First-principles data

| formula | space group | system | theory | theoretical band gap [eV] |
|---|---|---|---|---|
| (010) AuGaS<sub>2</sub> surface | Cc | 8.4 Å film | HSE | 2.76 |